Relaxed structures from a DFT study of these cases:
- a regular C-C bond with added 2 H near the interface of SiO2 on the polar faces of 4H-SiC (model 4)
- a regular C-C bond near the interface of SiO2 on the polar faces of 4H-SiC (model 4)

They can include metastable forms and reference structures, such as a clean host or a free molecule. Learned potentials proposed many of the starting structures, and made any amorphous part.

A periodic cell (C92H10O62Si118, charge +2), relaxed in r2SCAN:
282
Lattice="11.0972 0 0 -0.4268 11.089 0 -0.2095 -0.4619 25.8273" pbc="T T T"
C 8.884 4.123 0.64
C 10.214 9.214 0.555
C 1.645 0.393 0.708
C 9.737 1.123 0.716
C 6.713 1.917 0.684
C 0.76 3.329 0.711
C 7.175 9.963 0.681
C 4.18 10.667 0.739
C 3.768 2.575 0.827
C 5.92 4.716 0.807
C 2.945 5.535 0.778
C -0.044 6.279 0.761
C 8.045 7.032 0.787
C 5.07 7.737 0.824
C 2.182 8.562 0.761
Si 6.315 0.152 1.249
Si 0.35 1.608 1.339
Si 8.451 2.373 1.291
Si 10.592 4.569 1.337
Si 1.679 6.789 1.299
Si 9.768 7.52 1.305
Si 0.804 9.748 1.307
Si 8.919 10.459 1.251
Si 3.348 0.842 1.371
Si 2.477 3.818 1.35
Si 7.627 5.305 1.366
Si 4.644 6.007 1.357
Si 6.77 8.238 1.377
Si 5.444 3.057 1.51
Si 3.841 8.972 1.508
C 6.349 0.129 3.195
C 0.363 1.6 3.234
C 8.47 2.35 3.211
C 10.601 4.559 3.236
C 1.661 6.792 3.22
C 9.763 7.525 3.218
C 0.795 9.727 3.215
C 8.911 10.462 3.181
C 3.354 0.848 3.266
C 5.476 3.06 3.349
C 2.489 3.814 3.256
C 7.623 5.295 3.262
C 4.654 6.018 3.264
C 6.775 8.257 3.265
C 3.809 8.987 3.347
Si 9.749 1.104 3.832
Si -0.055 6.293 3.84
Si 10.183 9.241 3.842
Si 7.202 9.986 3.839
Si 1.641 0.364 3.859
Si 6.779 1.833 3.877
Si 3.758 2.575 3.904
Si 0.781 3.326 3.862
Si 8.902 4.063 3.865
Si 5.923 4.799 3.904
Si 2.93 5.544 3.857
Si 8.06 7.025 3.866
Si 5.085 7.743 3.907
Si 2.075 8.5 3.875
Si 4.229 10.728 3.887
C 9.75 1.103 5.742
C -0.062 6.286 5.742
C 10.182 9.245 5.745
C 7.2 9.984 5.749
C 1.644 0.368 5.758
C 6.777 1.837 5.778
C 3.772 2.58 5.788
C 0.782 3.323 5.757
C 8.901 4.058 5.762
C 5.921 4.8 5.788
C 2.927 5.545 5.755
C 8.052 7.02 5.764
C 5.073 7.754 5.788
C 2.07 8.505 5.766
C 4.223 10.726 5.78
Si 8.055 0.608 6.393
Si 5.066 1.355 6.407
Si 2.062 2.098 6.388
Si 10.176 2.825 6.384
Si 7.201 3.564 6.399
Si 4.205 4.31 6.385
Si 1.214 5.051 6.366
Si 9.331 5.784 6.376
Si 6.346 6.522 6.403
Si 3.355 7.27 6.383
Si 0.361 8.011 6.377
Si 8.477 8.749 6.376
Si 5.5 9.486 6.395
Si 2.506 10.232 6.383
Si 10.607 10.968 6.375
C -0.058 -0.113 8.286
C 8.054 0.606 8.304
C 5.064 1.353 8.321
C 2.063 2.11 8.29
C 10.171 2.824 8.299
C 7.198 3.562 8.311
C 4.204 4.308 8.281
C 1.212 5.053 8.263
C 9.323 5.782 8.28
C 6.332 6.518 8.303
C 3.353 7.273 8.281
C 0.36 8.013 8.283
C 8.476 8.745 8.284
C 5.5 9.483 8.308
C 2.509 10.236 8.286
Si 1.657 0.387 8.89
Si 9.754 1.098 8.927
Si 6.779 1.836 8.924
Si 3.771 2.593 8.898
Si 0.774 3.342 8.9
Si 8.905 4.063 8.921
Si 5.906 4.787 8.904
Si 2.92 5.542 8.869
Si -0.066 6.277 8.878
Si 8.039 7.013 8.889
Si 5.056 7.759 8.911
Si 2.075 8.509 8.884
Si 10.181 9.254 8.892
Si 7.21 9.973 8.923
Si 4.216 10.707 8.92
C 2.915 5.539 10.748
C 1.672 0.406 10.786
C 6.786 1.826 10.84
C 3.765 2.598 10.811
C 0.759 3.356 10.803
C 8.899 4.068 10.844
C 5.892 4.77 10.82
C -0.069 6.283 10.767
C 8.028 7.007 10.774
C 5.052 7.752 10.828
C 2.074 8.514 10.775
C 10.19 9.263 10.787
C 7.218 9.968 10.839
C 4.226 10.695 10.843
C 9.754 1.094 10.851
Si 1.643 6.78 11.348
Si 9.749 7.523 11.338
Si 3.395 0.872 11.405
Si 0.372 1.624 11.412
Si 5.473 3.024 11.411
Si 2.462 3.839 11.401
Si 7.593 5.286 11.416
Si 4.603 6.015 11.392
Si 6.774 8.245 11.428
Si 0.811 9.773 11.375
Si 6.37 0.095 11.462
Si 8.494 2.343 11.473
Si 10.592 4.601 11.484
Si 3.756 8.966 11.464
Si 8.919 10.448 11.507
C 1.643 6.799 13.197
C 9.724 7.538 13.164
C 0.853 9.858 13.234
C 0.385 1.649 13.281
C 2.325 3.954 13.282
C 7.514 5.262 13.326
C 4.569 5.985 13.294
C 6.775 8.23 13.334
C 6.388 0.073 13.383
C 3.514 0.974 13.353
C 8.51 2.354 13.409
C 5.372 2.9 13.38
C 10.546 4.662 13.515
C 3.737 8.931 13.459
C 8.93 10.419 13.558
H 3.043 3.274 13.758
Si 8.087 7.014 13.84
Si 1.692 0.457 13.912
C 4.229 2.126 13.921
Si 5.791 4.734 13.868
Si 2.837 5.602 13.895
Si 5.097 7.675 13.916
Si 9.823 1.096 14.011
Si 6.868 1.756 14.014
Si 0.714 3.372 13.982
Si 8.819 4.123 14.039
Si -0.036 6.522 13.956
Si 1.873 8.476 13.964
Si 10.343 9.132 13.957
Si 4.272 10.633 13.992
Si 7.171 9.906 14.085
H 4.041 2.276 14.992
C 0.358 8.047 15.184
O 1.57 0.557 15.55
O 2.828 5.523 15.53
O 8.403 6.964 15.458
O 5.383 7.439 15.534
O 10.083 1.2 15.642
O 6.986 1.885 15.637
O 0.818 3.097 15.62
O 5.556 4.819 15.616
O 4.264 10.621 15.626
O 8.517 4.332 15.671
O 6.776 9.859 15.718
Si 0.475 1.599 16.203
H 5.641 3.991 16.212
H 0.331 8.108 16.266
Si 8.441 5.735 16.515
Si 5.566 6.285 16.621
Si 5.463 10.202 16.652
Si 2.848 5.52 17.146
Si 6.768 1.837 17.24
O 7.002 5.989 17.315
O 5.578 2.98 17.406
O 9.752 5.715 17.425
O 1.391 6.074 17.55
O 4.253 6.314 17.539
O 6.178 0.397 17.585
O 0.566 1.513 17.781
O 3.235 4.101 17.837
O 4.923 9.152 17.77
O 8.021 2.026 18.229
Si -0.067 6.199 18.284
Si 4.502 3.425 18.607
O -0.393 7.757 18.585
O -0.557 10.389 19.127
Si 0.266 0.882 19.24
O 3.872 2.169 19.323
Si 4.603 9.554 19.341
O 3.948 -0.343 19.471
O 5.441 4.28 19.613
O 0.013 5.219 19.581
Si -0.007 8.948 19.624
O 1.599 8.958 19.718
O 10.132 1.765 19.833
Si 8.519 1.969 19.81
O 5.989 9.948 20.002
O 1.64 0.962 20.087
Si 3.257 0.939 20.157
O 2.236 6.426 20.214
O 4.042 8.286 20.173
O 7.953 3.392 20.378
Si 2.529 7.977 20.613
O 7.93 0.764 20.718
Si 6.469 3.897 20.846
Si 1.067 5.431 20.782
O 8.298 9.308 20.942
O -0.494 8.497 21.098
Si 7.079 10.337 21.096
O 1.804 4.131 21.411
O 5.825 2.609 21.559
O 3.687 1.113 21.71
O 8.578 6.766 21.706
O 6.547 5.167 21.827
Si 9.174 8.268 21.807
O 0.389 6.171 22.045
O 2.148 8.194 22.184
Si 4.602 2.177 22.507
O 6.553 10.073 22.602
Si 7.492 6.12 22.733
O 3.821 3.531 22.919
Si 2.459 4.364 22.904
Si 1.393 7.02 23.037
O 2.618 5.947 23.293
O 6.631 7.383 23.357
O 9.192 8.556 23.411
Si 6.242 8.945 23.735
O 5.224 1.548 23.866
O 8.227 5.178 23.868
O 4.636 9.039 23.942
O 7.664 2.554 24.042
O 2.971 -0.332 24.136
O 0.971 1.427 24.104
O 10.134 3.289 24.085
O 1.511 3.903 24.098
O -0.01 10.052 24.069
O 0.337 7.464 24.179
Si 10.381 8.679 24.521
Si 8.657 3.742 24.57
Si 1.47 0.007 24.677
Si 0.474 2.848 24.692
Si 6.282 2.28 24.858
Si 3.465 9.634 24.872
O 7.039 9.459 25.052
O 5.744 3.837 25.215
O 2.453 8.336 25.198
H 9.535 0.672 25.443
H 2.773 5.082 25.515
H -0.259 5.8 25.493
H 7.797 6.571 25.523
H 3.624 2.125 25.561
H 4.8 7.281 25.558

A periodic cell (C92H10O62Si118, charge +1, net moment 1 μB), relaxed in r2SCAN:
282
Lattice="11.0972 0 0 -0.4268 11.089 0 -0.2095 -0.4619 25.8273" pbc="T T T"
C 8.887 4.117 0.639
C 10.215 9.21 0.553
C 1.646 0.389 0.706
C 9.74 1.119 0.715
C 6.715 1.913 0.682
C 0.764 3.325 0.707
C 7.179 9.958 0.687
C 4.183 10.664 0.737
C 3.771 2.571 0.824
C 5.923 4.712 0.804
C 2.948 5.531 0.774
C -0.041 6.274 0.76
C 8.048 7.028 0.786
C 5.074 7.733 0.822
C 2.185 8.558 0.759
Si 6.318 0.149 1.249
Si 0.353 1.604 1.338
Si 8.453 2.368 1.29
Si 2.481 3.814 1.348
Si 10.596 4.564 1.336
Si 1.683 6.785 1.298
Si 9.772 7.516 1.304
Si 0.807 9.744 1.304
Si 8.923 10.455 1.254
Si 3.35 0.838 1.369
Si 7.63 5.3 1.364
Si 4.647 6.003 1.355
Si 6.773 8.234 1.379
Si 5.447 3.053 1.509
Si 3.845 8.969 1.507
C 6.353 0.127 3.192
C 0.368 1.597 3.231
C 8.474 2.347 3.208
C 10.607 4.554 3.233
C 1.667 6.789 3.217
C 9.769 7.522 3.214
C 0.8 9.725 3.212
C 8.916 10.46 3.18
C 3.358 0.845 3.263
C 5.48 3.058 3.346
C 2.494 3.811 3.253
C 7.628 5.291 3.258
C 4.659 6.016 3.261
C 6.78 8.254 3.263
C 3.814 8.986 3.344
Si 9.755 1.102 3.832
Si -0.049 6.289 3.838
Si 10.188 9.238 3.841
Si 7.206 9.984 3.837
Si 1.647 0.362 3.86
Si 6.783 1.831 3.878
Si 3.763 2.572 3.904
Si 0.788 3.322 3.863
Si 8.907 4.059 3.864
Si 5.928 4.796 3.903
Si 2.936 5.54 3.858
Si 8.066 7.022 3.863
Si 5.089 7.742 3.905
Si 2.08 8.498 3.874
Si 4.233 10.726 3.887
C 9.757 1.102 5.738
C -0.054 6.282 5.737
C 10.188 9.243 5.74
C 7.204 9.984 5.741
C 1.652 0.367 5.756
C 6.782 1.836 5.774
C 3.779 2.577 5.786
C 0.792 3.318 5.756
C 8.909 4.055 5.756
C 5.927 4.798 5.784
C 2.935 5.541 5.752
C 8.06 7.019 5.755
C 5.078 7.755 5.782
C 2.076 8.503 5.761
C 4.227 10.726 5.777
Si 8.061 0.608 6.391
Si 5.072 1.354 6.412
Si 2.073 2.095 6.397
Si 10.185 2.823 6.386
Si 7.209 3.563 6.399
Si 4.213 4.305 6.39
Si 1.223 5.047 6.368
Si 9.338 5.783 6.373
Si 6.352 6.525 6.396
Si 3.362 7.266 6.381
Si 0.367 8.008 6.374
Si 8.48 8.75 6.37
Si 5.504 9.488 6.395
Si 2.512 10.23 6.385
Si 10.614 10.967 6.374
C -0.049 -0.114 8.278
C 8.062 0.608 8.293
C 5.074 1.352 8.322
C 2.081 2.105 8.3
C 10.185 2.823 8.295
C 7.209 3.564 8.303
C 4.216 4.301 8.284
C 1.222 5.047 8.26
C 9.33 5.782 8.271
C 6.339 6.527 8.282
C 3.361 7.267 8.273
C 0.366 8.009 8.274
C 8.476 8.75 8.268
C 5.502 9.49 8.305
C 2.516 10.232 8.285
Si 1.665 0.381 8.896
Si 9.76 1.097 8.924
Si 6.791 1.838 8.927
Si 3.792 2.586 8.928
Si 0.788 3.337 8.909
Si 8.917 4.063 8.922
Si 5.922 4.8 8.896
Si 2.932 5.535 8.873
Si -0.058 6.272 8.876
Si 8.044 7.019 8.876
Si 5.063 7.763 8.907
Si 2.083 8.501 8.879
Si 10.18 9.251 8.878
Si 7.213 9.98 8.924
Si 4.219 10.712 8.932
C 2.932 5.53 10.743
C 8.036 7.022 10.748
C 1.676 0.39 10.79
C 9.759 1.09 10.836
C 6.799 1.833 10.825
C 0.782 3.343 10.81
C 8.917 4.07 10.835
C 5.916 4.803 10.778
C -0.057 6.274 10.757
C 5.057 7.765 10.809
C 2.08 8.502 10.763
C 10.18 9.256 10.758
C 7.212 9.981 10.836
C 3.8 2.588 10.863
C 4.221 10.703 10.861
Si 1.656 6.765 11.346
Si 9.754 7.516 11.319
Si 0.796 9.742 11.345
Si 3.384 0.861 11.443
Si 0.371 1.609 11.41
Si 5.535 3.081 11.434
Si 2.49 3.83 11.42
Si 7.615 5.305 11.407
Si 4.623 6.028 11.387
Si 6.776 8.253 11.421
Si 6.365 0.118 11.475
Si 8.503 2.345 11.474
Si 10.614 4.589 11.488
Si 3.759 8.965 11.464
Si 8.918 10.447 11.498
C 9.735 7.505 13.137
C 1.661 6.76 13.189
C 0.768 9.735 13.183
C 0.361 1.604 13.273
C 5.782 3.14 13.283
C 2.404 3.901 13.297
C 7.596 5.325 13.292
C 4.592 6.023 13.267
C 6.777 8.247 13.321
C 6.357 0.121 13.398
C 3.246 0.777 13.428
C 8.546 2.357 13.398
C 3.72 8.93 13.447
C 10.606 4.623 13.51
C 8.923 10.413 13.539
H 3.215 3.276 13.676
Si 8.108 7.031 13.828
Si 1.502 0.28 13.895
Si 5.878 4.85 13.918
Si 2.883 5.575 13.889
Si -0.021 6.484 13.938
Si 5.101 7.683 13.936
Si 10.304 9.069 13.947
Si 9.793 1.102 13.999
Si 6.88 1.844 14.025
Si 0.779 3.313 13.985
Si 8.854 4.137 14.024
Si 1.853 8.432 13.951
Si 4.3 10.574 14.041
Si 7.167 9.921 14.072
H 4.621 2.217 14.312
C 3.716 1.606 14.417
C 0.342 8.011 15.175
H 3.242 1.667 15.395
O 8.433 6.99 15.441
O 1.375 0.359 15.537
O 5.658 4.922 15.539
O 2.818 5.514 15.517
O 10.004 1.226 15.639
O 0.876 2.985 15.615
O 8.578 4.357 15.648
O 5.366 7.512 15.555
O 6.993 1.882 15.651
O 6.833 9.831 15.707
O 4.305 10.518 15.667
Si 0.41 1.522 16.202
H 0.324 8.054 16.256
Si 8.453 5.755 16.503
Si 5.605 6.222 16.538
Si 5.538 10.132 16.676
Si 2.897 5.511 17.132
Si 6.763 1.821 17.253
O 7.044 6.041 17.312
O 9.788 5.737 17.396
O 5.527 2.814 17.542
O 4.3 6.286 17.499
O 6.299 0.322 17.583
O 1.438 6.087 17.552
O 0.551 1.456 17.778
O 3.224 4.093 17.843
O 4.965 9.127 17.822
O 8.039 2.025 18.234
Si -0.031 6.208 18.254
Si 4.484 3.409 18.625
O -0.355 7.768 18.57
O 10.492 10.383 19.152
Si 0.243 0.87 19.255
O 3.94 -0.288 19.416
Si 4.596 9.597 19.353
O 3.753 2.267 19.454
O 5.415 4.294 19.634
O 0.029 5.241 19.567
Si -0.019 8.95 19.627
O 10.138 1.791 19.84
Si 8.519 1.981 19.806
O 1.584 9.005 19.761
O 1.606 0.924 20.121
O 5.945 10.027 20.066
Si 3.226 0.948 20.176
O 2.236 6.465 20.236
O 4.026 8.352 20.22
O 7.938 3.393 20.392
Si 2.519 8.015 20.639
O 7.976 0.771 20.748
Si 6.444 3.89 20.841
Si 1.072 5.45 20.772
O 8.258 9.278 20.943
O 10.577 8.475 21.091
Si 7.083 10.359 21.118
O 1.804 4.146 21.401
O 5.813 2.589 21.559
O 3.681 1.055 21.736
O 8.566 6.744 21.712
Si 9.152 8.25 21.801
O 6.527 5.142 21.856
O 0.387 6.168 22.05
O 2.134 8.206 22.215
Si 4.59 2.149 22.5
O 6.582 10.091 22.636
Si 7.478 6.103 22.738
O 3.801 3.5 22.919
Si 2.456 4.359 22.893
Si 1.39 7.012 23.043
O 2.619 5.941 23.296
O 6.63 7.378 23.363
O 9.19 8.545 23.407
Si 6.253 8.944 23.74
O 5.219 1.538 23.87
O 8.225 5.173 23.879
O 4.645 9.04 23.944
O 7.663 2.546 24.043
O 2.97 -0.339 24.139
O 0.973 1.421 24.104
O 10.131 3.276 24.086
O 1.501 3.904 24.088
O -0.013 10.045 24.069
O 0.334 7.454 24.191
Si 10.377 8.67 24.516
Si 8.656 3.735 24.57
Si 1.47 0 24.675
Si 0.475 2.843 24.687
Si 6.278 2.273 24.853
Si 3.469 9.629 24.87
O 7.049 9.445 25.063
O 5.743 3.832 25.212
O 2.458 8.329 25.197
H 9.538 0.666 25.442
H 2.775 5.078 25.511
H -0.256 5.794 25.492
H 7.799 6.568 25.522
H 3.627 2.121 25.558
H 4.807 7.278 25.556

A periodic cell (C92H10O62Si118, charge -1, net moment 1 μB), relaxed in r2SCAN:
282
Lattice="11.0972 0 0 -0.4268 11.089 0 -0.2095 -0.4619 25.8273" pbc="T T T"
C 10.215 9.213 0.549
C 8.885 4.12 0.639
C 1.647 0.392 0.707
C 9.738 1.121 0.715
C 6.711 1.915 0.681
C 0.762 3.328 0.707
C 7.178 9.959 0.687
C 4.182 10.665 0.739
C 3.769 2.573 0.825
C 5.921 4.714 0.805
C 2.947 5.533 0.773
C -0.043 6.278 0.757
C 8.046 7.031 0.785
C 5.072 7.735 0.823
C 2.185 8.56 0.762
Si 6.317 0.15 1.257
Si 0.352 1.607 1.344
Si 8.45 2.37 1.296
Si 10.594 4.568 1.34
Si 1.681 6.787 1.304
Si 9.77 7.519 1.307
Si 0.806 9.746 1.31
Si 8.922 10.457 1.258
Si 3.35 0.841 1.377
Si 2.48 3.816 1.355
Si 7.627 5.303 1.37
Si 4.645 6.005 1.362
Si 6.772 8.236 1.385
Si 5.445 3.055 1.514
Si 3.843 8.971 1.515
C 6.351 0.129 3.194
C 0.365 1.599 3.231
C 8.471 2.349 3.208
C 10.604 4.558 3.232
C 1.664 6.792 3.216
C 9.766 7.526 3.213
C 0.797 9.727 3.211
C 8.914 10.461 3.179
C 3.356 0.847 3.264
C 5.478 3.059 3.346
C 2.491 3.814 3.252
C 7.624 5.295 3.257
C 4.657 6.018 3.261
C 6.777 8.256 3.264
C 3.812 8.988 3.346
Si 9.752 1.104 3.842
Si -0.052 6.293 3.847
Si 1.644 0.364 3.87
Si 6.78 1.833 3.889
Si 3.76 2.575 3.915
Si 0.784 3.325 3.872
Si 8.903 4.063 3.872
Si 5.925 4.798 3.912
Si 2.933 5.543 3.867
Si 8.063 7.025 3.874
Si 5.087 7.744 3.917
Si 2.077 8.501 3.884
Si 10.186 9.241 3.852
Si 7.205 9.986 3.85
Si 4.231 10.729 3.9
C 9.753 1.103 5.738
C 2.93 5.546 5.75
C -0.058 6.288 5.735
C 10.186 9.246 5.74
C 7.203 9.986 5.745
C 1.648 0.369 5.755
C 6.779 1.838 5.774
C 3.774 2.581 5.786
C 0.786 3.322 5.753
C 8.903 4.058 5.755
C 5.923 4.799 5.782
C 8.057 7.021 5.757
C 5.077 7.756 5.783
C 2.072 8.508 5.76
C 4.225 10.729 5.778
Si 8.056 0.611 6.409
Si 5.069 1.358 6.426
Si 2.067 2.096 6.408
Si 10.177 2.825 6.393
Si 7.203 3.564 6.413
Si 4.207 4.31 6.402
Si 1.218 5.052 6.376
Si 9.335 5.785 6.385
Si 6.349 6.521 6.41
Si 3.357 7.273 6.393
Si 0.365 8.012 6.389
Si 8.481 8.751 6.388
Si 5.502 9.49 6.41
Si 2.509 10.233 6.401
Si 10.611 10.97 6.391
C -0.051 -0.11 8.283
C 8.055 0.611 8.302
C 5.068 1.36 8.319
C 2.07 2.107 8.294
C 10.172 2.823 8.285
C 7.201 3.564 8.305
C 4.205 4.309 8.283
C 1.216 5.052 8.252
C 9.33 5.782 8.27
C 6.337 6.515 8.286
C 3.355 7.279 8.269
C 0.366 8.015 8.276
C 8.481 8.749 8.277
C 5.502 9.49 8.302
C 2.513 10.238 8.287
Si 1.664 0.384 8.927
Si 9.757 1.099 8.943
Si 3.779 2.592 8.939
Si 0.773 3.339 8.907
Si 8.909 4.063 8.932
Si 5.908 4.787 8.927
Si 2.922 5.552 8.883
Si -0.057 6.279 8.892
Si 8.042 7.013 8.892
Si 5.062 7.758 8.916
Si 2.079 8.512 8.911
Si 10.189 9.258 8.91
Si 7.212 9.977 8.939
Si 6.779 1.843 8.955
Si 4.218 10.718 8.95
C 2.913 5.559 10.735
C 1.682 0.4 10.804
C 9.76 1.094 10.842
C 6.783 1.838 10.849
C 3.765 2.606 10.833
C 0.751 3.352 10.779
C 8.904 4.069 10.827
C 5.895 4.768 10.812
C -0.056 6.285 10.758
C 8.032 7.006 10.75
C 5.063 7.748 10.789
C 2.086 8.521 10.778
C 10.202 9.266 10.782
C 7.221 9.972 10.83
C 4.227 10.716 10.839
Si 9.754 7.523 11.327
Si 0.381 1.62 11.426
Si 2.448 3.86 11.384
Si 7.594 5.285 11.42
Si 4.61 6.021 11.398
Si 1.649 6.802 11.393
Si 6.774 8.244 11.423
Si 0.826 9.763 11.431
Si 6.371 0.103 11.489
Si 3.397 0.884 11.49
Si 8.5 2.345 11.488
Si 5.468 3.038 11.497
Si 10.595 4.604 11.491
Si 3.788 8.97 11.482
Si 8.925 10.447 11.52
C 9.725 7.532 13.126
C 2.308 3.971 13.22
C 1.645 6.814 13.237
C 0.401 1.641 13.283
C 7.531 5.265 13.299
C 4.581 5.989 13.267
C 6.794 8.222 13.307
C 0.856 9.838 13.283
C 6.406 0.092 13.388
C 3.523 0.891 13.42
C 8.549 2.351 13.403
C 5.467 2.921 13.433
C 3.825 8.915 13.356
H 3.045 3.264 13.536
C 10.55 4.658 13.477
C 8.936 10.422 13.523
Si 8.096 7.005 13.809
Si 1.733 0.443 13.918
Si 0.727 3.377 13.949
Si 5.795 4.736 13.921
Si 2.849 5.596 13.865
Si 5.1 7.679 13.896
Si 4.26 10.588 13.944
Si 9.838 1.095 13.992
Si 6.881 1.81 14.008
Si 8.832 4.127 14.014
Si -0.049 6.529 13.964
Si 10.332 9.108 13.976
Si 1.895 8.47 14.145
Si 7.181 9.908 14.05
C 4.322 2.062 14.191
H 3.663 2.699 14.777
H 4.82 1.567 15.031
C 0.184 7.992 15.208
O 8.378 6.962 15.428
O 5.63 4.884 15.549
O 2.813 5.433 15.498
O 5.369 7.496 15.529
O 1.579 0.57 15.566
O 10.091 1.186 15.633
O 7.067 1.87 15.648
O 0.806 3.111 15.601
O 4.305 10.485 15.595
O 8.584 4.341 15.651
O 6.851 9.815 15.695
Si 0.478 1.609 16.174
H 0.232 8.068 16.283
Si 8.43 5.74 16.487
Si 5.593 6.212 16.504
Si 5.514 10.115 16.601
Si 2.894 5.497 17.097
Si 6.772 1.787 17.226
O 7.022 6.016 17.309
O 9.75 5.744 17.417
O 6.26 0.303 17.54
O 5.562 2.809 17.548
O 1.436 6.076 17.541
O 4.287 6.282 17.476
O 0.556 1.534 17.771
O 3.229 4.092 17.85
O 4.96 9.124 17.791
O 8.034 1.965 18.244
Si -0.039 6.208 18.219
Si 4.502 3.412 18.601
O -0.352 7.764 18.584
O 10.519 10.4 19.118
Si 0.258 0.896 19.216
Si 4.603 9.607 19.305
O 3.94 -0.282 19.405
O 3.785 2.279 19.463
O 5.423 4.3 19.629
O 0.036 5.249 19.551
Si -0.01 8.966 19.604
O 10.141 1.779 19.849
Si 8.522 1.96 19.801
O 1.592 9.012 19.754
O 5.941 10.046 20.045
O 1.615 0.942 20.103
Si 3.234 0.957 20.155
O 2.258 6.471 20.233
O 4.04 8.37 20.202
O 7.941 3.377 20.385
Si 2.537 8.025 20.619
Si 1.08 5.464 20.746
O 7.986 0.767 20.776
Si 6.452 3.891 20.824
O 8.238 9.261 20.933
O 10.581 8.522 21.085
Si 7.072 10.354 21.106
O 1.797 4.158 21.394
O 5.813 2.611 21.575
O 3.683 1.059 21.726
O 8.595 6.748 21.721
O 6.551 5.148 21.84
Si 9.162 8.264 21.79
O 0.394 6.19 22.025
O 2.151 8.216 22.201
Si 4.582 2.156 22.494
O 6.572 10.079 22.627
Si 7.496 6.103 22.73
O 3.778 3.496 22.926
Si 2.441 4.368 22.886
Si 1.394 7.027 23.021
O 2.615 5.949 23.289
O 6.64 7.374 23.36
O 9.193 8.567 23.398
Si 6.255 8.939 23.737
O 5.21 1.544 23.868
O 8.233 5.169 23.875
O 4.646 9.031 23.949
O 7.655 2.546 24.045
O 2.975 -0.343 24.14
O 0.999 1.434 24.106
O 10.123 3.254 24.089
O 1.474 3.928 24.078
O -0.013 10.062 24.071
O 0.337 7.47 24.17
Si 10.379 8.682 24.511
Si 8.653 3.73 24.574
Si 1.478 0.006 24.68
Si 0.475 2.848 24.69
Si 6.27 2.275 24.855
Si 3.471 9.627 24.875
O 7.048 9.444 25.06
O 5.739 3.836 25.212
O 2.457 8.331 25.198
H 9.536 0.669 25.442
H 2.773 5.079 25.51
H -0.255 5.799 25.489
H 7.795 6.571 25.521
H 3.623 2.123 25.559
H 4.805 7.28 25.558
